First-principles data

1. fivefold site on the (100) surface of ScF3, ligand transfer F* + BCl3 → Cl* + BFCl2, which hands Cl to a top Sc atom (originally bonded to 5 F; already with 2 Cl in place of as many F), 1.62 nm² cell: RPBE//r2SCAN+rVV10 (remark: r2SCAN+rVV10 missed its lab check on barriers; a higher saddle may lie on the way; other bonds change too; the saddle covers only a later part of the step) activation energy Ea, referenced to the adsorbed state 0.28 eV, transition-state energy vs. reactants at infinite separation 0.14 eV, overall activation barrier including product desorption (maximum energy increase from any state to a subsequent one) 0.30 eV
2. α-cristobalite SiO2(101) with 4.9 F atoms per nm², ligand transfer F* + HCOOH → HCOO* + HF, which hands HCOO to a top Si atom (originally bonded to 3 O and 1 F), 1.63 nm² cell: r2SCAN+rVV10 (remark: this method missed its lab check on barriers) activation energy Ea, referenced to the adsorbed state 0.84 eV, transition-state energy vs. reactants at infinite separation 0.39 eV, reverse activation energy from the adsorbed products 0.33 eV, overall activation barrier including product desorption (maximum energy increase from any state to a subsequent one) 1.02 eV
3. β-Si3N4(0001) with surface Si-H and NH densities of 6.0 and 6.0 nm⁻², etch step (*N)2(*NH)SiH + HCl(g) → (*N)2(*NH)SiCl + H2(g) (HCl replacing H), 1.50 nm² cell: HSE06-D3(BJ)//r2SCAN+rVV10 with a CCSD(T) cluster correction (remark: r2SCAN+rVV10 missed its lab check on barriers) forward barrier from the adsorbed state 1.66 eV, relative TS energy (separated reactants = 0) 1.41 eV, reverse activation energy relative to the adsorbed products 2.43 eV
4. Si(110) surface with its remaining dangling bonds terminated by H, reaction Si2H6(g) → SiH3* + SiH3* (dissociative adsorption) at two top atoms that face each other across a trough (bare Si and bare Si), 1.25 nm² cell: rev-vdW-DF2//r2SCAN+rVV10 (remark: r2SCAN+rVV10 missed its lab check on barriers; a barrierless path may exist) Ea (relative to the adsorbed state) 0.34 eV, saddle-point energy relative to the separated reactants 0.05 eV, ΔE‡_rev 2.42 eV, overall reaction barrier, maximum energy rise from any state to a subsequent state 0.34 eV
5. hydroxylated rutile-SnO2(110) carrying 4.7 terminal OH nm⁻² and 4.7 bridging OH nm⁻², reaction O-H* + SnH4 → O-SnH3* + H2 (first ligand exchange), 1.29 nm² cell: r2SCAN+rVV10 (remark: this method missed its lab check on barriers; sensitive to the slab's thickness) Ea (relative to the adsorbed state) 0.96 eV, saddle-point energy relative to the separated reactants 0.66 eV, reverse activation energy from the adsorbed products 0.93 eV, effective energy barrier including the desorption step (largest climb from any state to any later state) 0.96 eV
6. Ge(110) surface with its remaining dangling bonds terminated by H, reaction Si(SiH3)4(g) → Si(SiH3)3* + SiH3* (dissociative adsorption) at two bonded surface atoms (bare Ge and bare Ge), 1.36 nm² cell: HSE06-D3(BJ)//r2SCAN+rVV10 with a ωB97M-V cluster correction (remark: r2SCAN+rVV10 missed its lab check on barriers) Ea (relative to the adsorbed state) 1.24 eV, saddle-point energy relative to the separated reactants 0.49 eV, ΔE‡_rev 2.64 eV, overall reaction barrier, maximum energy rise from any state to a subsequent state 1.24 eV
7. clean In-adatom InN(0001)-(2×2) surface, reaction N2H4(g) → N2H3* + H* (dissociative adsorption; N2H3 goes to the In rest atom and H to the In adatom) at an adatom and the nearest rest atom (bare In and bare In), 1.30 nm² cell: HSE06-D3(BJ)//r2SCAN+rVV10 (remark: r2SCAN+rVV10 missed its lab check on barriers; a structure isn't fully relaxed; its electronic state is in doubt; the surface has already gained unpaired spins) Ea (relative to the adsorbed state) 1.46 eV
8. otherwise clean AlAs(110), reaction AsH2C(CH3)3(g) + CH3* → AsHC(CH3)3* + CH4(g) (exchange with a surface group; the molecule's H atom bonds to the surface group's C atom, and the rest of the molecule stays on the surface) at a surface Al atom, a neighbouring As bears H, 1.36 nm² cell: rev-vdW-DF2//r2SCAN+rVV10 (remark: not checked against measurements) Ea (relative to the adsorbed state) 1.08 eV, saddle-point energy relative to the separated reactants -0.02 eV, reverse activation energy from the adsorbed products 0.86 eV
9. adsorbate-free Ge(001)-(2×1), reaction AsH3(g) → AsH2* + H* (dissociative adsorption; AsH2 goes to the B atom and H to the Ge atom) at the two atoms of one dimer (bare Ge and bare B), 2.56 nm² cell: rev-vdW-DF2//r2SCAN+rVV10 (remark: r2SCAN+rVV10 missed its lab check on barriers) Ea (relative to the adsorbed state) 0.58 eV, saddle-point energy relative to the separated reactants -0.11 eV, ΔE‡_rev 1.22 eV
10. β-ZrF4(100) with one added ZrF4 unit, ligand transfer F* + SOCl2 → Cl* + SOFCl, which hands Cl to the added Zr atom (originally bonded to 6 F), 1.54 nm² cell: HSE06-D3(BJ)//r2SCAN+rVV10 (remark: r2SCAN+rVV10 missed its lab check on barriers; a higher saddle may lie on the way; the barrier may be largely the molecule's release from another site) activation energy Ea, referenced to the adsorbed state 1.39 eV, transition-state energy vs. reactants at infinite separation 0.42 eV, reverse activation energy from the adsorbed products 0.58 eV, overall activation barrier including product desorption (maximum energy increase from any state to a subsequent one) 1.39 eV
11. bare W(110), reaction Cu(acac)2 → Cu(acac)* + acac* (dissociative adsorption), 1.13 nm² cell: r2SCAN+rVV10 (remark: this method missed its lab check on barriers; a higher saddle may lie on the way; a lower path may exist; crowded by its periodic images; the saddle covers only a later part of the step) Ea (relative to the adsorbed state) 0.64 eV, saddle-point energy relative to the separated reactants -5.53 eV, overall reaction barrier, maximum energy rise from any state to a subsequent state 0.64 eV
12. hydroxylated hexagonal La2O3(0001), with 10.0 OH per nm², reaction OH* + N2H4 → NHNH2* + H2O (surface group's replacement), 1.20 nm² cell: RPBE//r2SCAN+rVV10 (remark: not checked against measurements; the barrier may be largely the molecule's release from another site; the saddle may be that of another motion) Ea (relative to the adsorbed state) 1.04 eV, saddle-point energy relative to the separated reactants 0.96 eV, reverse activation energy from the adsorbed products 0.04 eV, effective energy barrier including the desorption step (largest climb from any state to any later state) 1.12 eV